Calculated properties

Mg5CoO6 (C2/m, No. 12) / r²SCAN+U / magnetic moment: 0.00 μB/atom
LuF3 (lutetium trifluoride) (R-3, No. 148) / HSE06+D3 / magnetic moment: 0.00 μB/atom
SrOsSi (P4/nmm) / r²SCAN+rVV10 / magnetic moment: 0.00 μB/atom
LiEuBi (Pnma, No. 62) / DFT-r2SCAN / magnetic moment: 2.33 μB/atom